{"compound": "trigonal SnMo3Se6Te2", "space_group": "P3m1", "system": "at 4.5 gigapascals", "method": "mBEEF", "mean density of states in a window of roughly ±0.4 eV centred on E_F [states/eV per atom]": 0.556}
{"compound": "In5GaN3As3", "space_group": "P3m1", "system": "at 20 GPa", "method": "SCAN", "mean density of states in a window of roughly ±0.4 eV centred on E_F [states/eV per atom]": 0.247}